Computed values

DFT (PBE) gives CoPt2NiSi4 (Pm) (+1.5% biaxial strain in the (001) plane, other dimensions held) a calculated band gap of 0.00 eV. DFT (PBEsol) gives Mo₂GeSi₃ (No. 38) (under uniaxial strain of +0.8% in the [100] direction) a calculated band gap of 0.00 eV. DFT (PBEsol) predicts that SnGeSi₂O₈ (No. 44) (biaxial ε_∥ = -2%, (001) plane) has an electron effective mass of 0.32 m₀. DFT (PBEsol) predicts that Au₂AgGe (No. 187) (remark: doubtful) has a ρ_calc of 12.33 g/cm^3, a mean distance to the closest neighbouring atom of 2.685 Å, a length of lattice vector a of 3.965 Å, a unit cell dimension c of 5.681 Å and an average Ge-site bond length (6 nearest neighbors) of 2.675 Å. revTPSS gives ilmenite (TiFeO₃) a magnetic moment per atom of 0.80 μ_B/atom. DFT (PBEsol) gives LiCu7O4 (C2/m) (remark: doubtful) an electron effective mass of 3.39 m₀. DFT (PBE) predicts that Fe₃Co₂Ni (No. 123) has a magnetic moment per atom of 2.10 μ_B/atom. WC gives NbMo (Cmmm) (+0.75% shear strain between [010] and [100]) an electronic DOS in a window of about ±0.2 eV centered on the Fermi energy of 0.636 states/eV per atom and an average band velocity magnitude at E_F of 7.545 10⁵ m/s. DFT (r2SCAN) predicts that Pb₄C₃Ge (No. 215) has a Poisson's ratio (Voigt–Reuss–Hill average) of 0.280, a longitudinal sound velocity v_l (polycrystalline) of 3.670 km/s, a transverse sound velocity v_t of the polycrystalline aggregate of 2.030 km/s and an elastic Debye temperature θ_D of 241.2 K. MACE-MPA-0 (machine-learned potential) predicts that HgSnSTe (P4/mmm) (remark: without LO-TO splitting) has a maximum zone-center phonon frequency (no LO-TO splitting) of 109 cm^-1. CHGNet 0.3.0 (machine-learned potential) gives BiSbS₃ (No. 5) (biaxial ε_∥ = +3%, (001) plane) a cell volume per atom of 27.3 A^3/atom. DFT (PBEsol) gives MgZnO₂ (No. 12) (under uniaxial strain of -2.4% in the [100] direction) a strain energy per atom of 5.016 meV/atom and a uniaxial stress (tension positive) of -6.502 GPa. SevenNet-0 (machine-learned potential) gives In3Al2BP6 (Cm) a Hill-averaged shear modulus G_H of 26.53 GPa, an E_VRH of 70.94 GPa, a Poisson's ratio (Voigt–Reuss–Hill average) of 0.337, a H_V (empirical estimate) of 4.006 GPa, a longitudinal sound velocity v_l (polycrystalline) of 5.308 km/s and a transverse sound velocity v_t of the polycrystalline aggregate of 2.631 km/s. DFT (PBE) predicts that a two-dimensional structure of WMoSe₃Te (uniaxial strain ε_xx = +1.5%, x ∥ shortest lattice vector) (remark: doubtful) has a CBM depth below vacuum of 4.02 eV. DFT (r2SCAN) predicts that WMoN₂ (No. 44) (under uniaxial strain of +1% in the [100] direction) has a cell volume per atom of 10.2 A^3/atom. LAK predicts that Al₂PAs (No. 160) has a cell volume per atom of 22.1 A^3/atom. PET-OMAD-S+D3(BJ) (machine-learned potential) gives In₃GaSe₃S (No. 156) a formation energy per atom of -0.47 eV/atom. DFT (PBE) predicts that HfZrGe₂O₈ (No. 21) (lattice parameters set to HfZrTi₂O₈ values) has a calculated minimum direct band gap of 2.621 eV. DFT (r2SCAN) predicts that MnFeNi₂ (No. 123) (biaxial ε_∥ = -1%, (001) plane) has a magnetic moment per atom of 0.00 μ_B/atom. MACE-MPA-0 (machine-learned potential) gives BiSb7 (R3m) a C44 of 15.50 GPa, a Poisson's ratio (Voigt–Reuss–Hill average) of 0.320, a longitudinal sound velocity v_l (polycrystalline) of 2.863 km/s, a transverse sound velocity v_t of the polycrystalline aggregate of 1.473 km/s and an elastic Debye temperature θ_D of 153.0 K. DFT-LDA predicts that GeSi₇ (No. 38) has a cell volume per atom of 19.8 A^3/atom. DFT (PBE) predicts that TiMoN2 (P63/mmc) (-3% biaxial strain in the (0001) plane) has a cell volume per atom of 9.4 A^3/atom. DFT (PBEsol) gives Ga₄As₂NSb (No. 6) an electronic DOS in a window of about ±0.2 eV centered on the Fermi energy of 0.105 states/eV per atom. DFT (r2SCAN) predicts that InGaAl₂Se₆ (No. 8) (biaxial ε_∥ = +1.2%, (001) plane) (remark: doubtful) has a direction-averaged hole mass m_h (harmonic mean) of 0.763 m₀.